| Formula | Space group | System | Method | Theoretical energy gap [eV] | lab value |
|---|---|---|---|---|---|
| MgSiAsP | P-4 | 2 + 2 superlattice | r2SCANh | 2.00 | - |
| ordered SrSe0.25S0.25Te0.5 | Pmm2 | - | HSE | 2.48 | - |
| ordered W0.5Mo0.5Rh | P4/mmm | - | GGA-PBEsol | 0.00 | - |
| InSn | P-6m2 | m/n superlattice, m = 1, n = 1 | GGA-PBEsol | 0.00 | InSn (phase not stated): band gap = 0 eV (a metal, no gap) |
| Li2CaPH | Cmcm | - | SCAN | 1.54 | - |
| BaCuSeF | P4/nmm | - | HSE | 2.53 | band gap = 3.0 eV (P4/nmm, 298 K, bulk, undoped) |
| Rh2Cu3Ni3 | Pmmn | m/n superlattice, m = 2, n = 2 | r²SCAN | 0.00 | - |
| Ti4Mn3Rh | P4/mmm | - | LAK | 0.00 | - |
| CaMgSbI | - | sheet | GW (G₀W₀@r2SCAN) | 2.89 | - |
| Zr2SnPt | Amm2 | m/n superlattice, m = 3, n = 3 | HSE | 0.00 | - |
| HfV2MoN2 | Imm2 | - | SG4 | 0.00 | - |
| VCoSiGe | P2_1/m | m/n superlattice, m = 2, n = 2 | r²SCAN | 0.00 | - |